According to r2SCAN, a S interstitial defect in NiAs-type aluminum phosphide in P6₃/mmc has a binding energy of a single interstitial S atom of -1.04 eV, a V(host + one S atom) − V(host) of 26.3 Å^3 and a difference in total cell magnetic moment (with minus without one interstitial S atom) of 0.00 Bohr magnetons. At the r2SCAN+rVV10 level, Cs₃Hg₇Pd₂ in I4/mmm shows a cell volume per atom of 35 Å3/atom.